DFT results

## pristine Cu(111), C atom (bonded to N, and to 3 Cu of the surface) of intact adsorbed CN, coverage 1.14 per nm²
r²SCAN on r²SCAN+rVV10 geometries results
Bader atomic charge q(C) in the electronic ground state: 0.52 e
net Bader charge of the core-ionized carbon atom, core-hole charge included: -0.41 e
extra electrons in the adsorbate's Bader volumes with the core hole relative to the ground state (overestimate of charge transfer): 0.79

## an SnS-type monolayer of SnS, at +2% strain along the armchair axis with the other axis held, relaxed from a polar start
HSE06 on r²SCAN+rVV10 geometries results
remark: not checked against measurements
2D polarization (in-plane): 364 pC/m
metal-ion effective charge averaged over its polar off-centering: 4.2 e

## α-quartz SiO2 [P3221], P on Si's site, charge +1, atom: Si with 4 O at 1.60 to 1.67 Å, 3.1 Å from the defect
HSE06 ΔSCF on r²SCAN geometries results
remark: such values missed their lab check; the frozen core may make Si's shifts 10 to 20% too large
Si 2p core-level shift relative to the perfect crystal: 1.35 eV

## Cl substituting for Ru at the coincidence interface of RuAl(110) with Si-terminated 3C-SiC(111), one solute atom per 1.64 nm², matched at 13:20 surface cells, rotated by 16.1°, SiC strained by 0.8% and -1.3%
DFT (PBEsol) results
remark: not checked against measurements; an idealized interface, with no sites tried inside the SiC
solute segregation energy to the energetically preferred site from a substitutional site in bulk RuAl (negative if bound): -1.67 eV

## the gas-phase dissociative electron attachment e⁻ + AlCl2(hfac) → AlCl2 + hfac⁻, hfac: hexafluoroacetylacetonato
B2GP-PLYP-D3(BJ)//ωB97X-D3(BJ) results
remark: not checked against measurements
thermochemical reaction threshold ΔE(0 K): 1.90 eV

## 4H-carborundum [P63mc], scandium substitutional on silicon, on the quasi-cubic site of Si, net spin 1 μB at charge 0 and 0 μB at charge -1
HSE06 hybrid DFT results
remark: such values missed their lab check
photoluminescence linewidth at 0 K for recombination of a conduction-band electron with the defect in charge state 0: 0.40 eV

## adsorbed H2O on clean TiN(100), coverage 0.86 per nm², intact
RPA@PBEsol//r²SCAN+rVV10 results
remark: not checked against measurements
adsorption energy, negative when adsorption is favourable: -0.54 eV

## molybdenum [Im-3m], coherent (112) twin boundary, under 3% tensile strain along the plane's normal, counting the work against that constant stress
LDA on r²SCAN geometries results
remark: not checked against measurements
fault energy per unit area: 497 mJ/m²